We ran DFT (LDA) on Pb3Zn3TeS2Se3 in P31m and found that its average volume per atom is 27.9 Å3/atom.

We ran PBE+U on K2CoGe2O6 in C222_1 and found that its average volume per atom is 16.3 Å3/atom.

We ran DFT (LDA) on ordered MgS0.5Se0.5 in P3m1 and found that its average volume per atom is 24.1 Å3/atom.

When ordered ZnS0.5Se0.5 in P4/mmm is calculated with SevenNet-l3i5 (machine-learned potential), the average volume per atom is 18.1 Å3/atom.